First-principles data

r2SCAN+SOC predicts that monoclinic In3GaAl2Sb6 (Cm) has a calculated band gap of 0.26 eV.
HSEsol predicts that tetragonal ordered TiIn0.5Ga0.5 (P4/mmm) (cell parameters taken from Ti2InAl) has a calculated band gap of 0.00 eV.
SOGGA gives cubic SrInO3 (Pm-3m) a volume of 14.1 Å³ per atom.
DFT-HSE06 predicts that TiTaMo2Ge2 (P4mm) has a calculated band gap of 0.00 eV.
vdW-DF-cx predicts that In4TeSeS2 (R3m) (remark: doubtful: it includes the strain energy of another functional's geometry) has an energy of formation of -0.45 eV per atom.
DFT-PBEsol gives orthorhombic Hf3NbC2N2 (Pmm2) a volume of 11.6 Å³ per atom.
HISS+SOC gives Cd2Zn3Se3Te2 (R3m) (+0.5% biaxial strain in the (11-20) plane) a calculated smallest direct gap of 0.909 eV, an energy relative to the unstrained cell of 0.420 meV/atom and a mean in-plane stress, positive in tension of 0.495 GPa.
DFT (LDA) gives tetragonal CaTaO3 (P4/mbm) an energy of formation of -3.19 eV per atom.